At the GGA-PBEsol level, Y3PdLi2 (space group P4/mmm) shows a density of states within about 0.4 eV of the Fermi level of 0.995 states/eV per atom and a highest zone-centre vibration of the computed cell of 333.1 cm⁻¹. At the optB88-vdW level, ZnNiRuZr (space group F-43m) shows a volume of 15.0 Å³ per atom. At the r²SCAN level, AgInSnTe4 (space group I-4) shows a hole mass (harmonic mean over directions) of 0.225 m_e. At the rVV10 level, PtTiS<sub>2</sub>Te<sub>2</sub> (space group P3m1) shows a volume of 23.9 Å³ per atom. According to LMBJ, calcium thioaluminate (space group I422) has a hole mass (harmonic mean over directions) of 1.387 m_e. According to GGA-PBEsol, Zr<sub>3</sub>HfSc (space group Cm) has a volume of 22.1 Å³ per atom. According to r²SCAN, Pb4GeSe2Te3 (space group R3m) has a formation energy of -0.46 eV per atom. At the GGA-PBEsol level, PtRu<sub>3</sub>Lu<sub>2</sub> (space group R-3m) shows a density of 13.87 g/cm³, a mean distance to the nearest neighbour of 2.742 Å, a lattice constant a of 5.148 Å, a lattice constant c of 13.27 Å and a mean distance from the Lu site to its 16 nearest neighbours of 3.107 Å. According to GGA-PBEsol, TaBa<sub>2</sub>O<sub>4</sub> (space group I4/mmm) (pressure: 2 GPa) has a volume of 15.4 Å³ per atom. According to r²SCAN, Al<sub>2</sub>NbNi (space group P4/mmm) has a density of 5.942 g/cm³, a mean distance to the nearest neighbour of 2.711 Å, a lattice constant a of 3.913 Å, a lattice constant c of 3.752 Å and a mean distance from the Ni site to its 12 nearest neighbours of 2.729 Å. According to HSE06+BSE, SrNa<sub>2</sub>S<sub>2</sub> (space group P-3m1) (at the lattice parameters of Na<sub>2</sub>BaS<sub>2</sub>) has a refractive index at 589 nm with excitons of 2.327. According to MS0, VYOSe<sub>2</sub> (space group C2/m) (pressure: 10 GPa) has a volume of 16.6 Å³ per atom.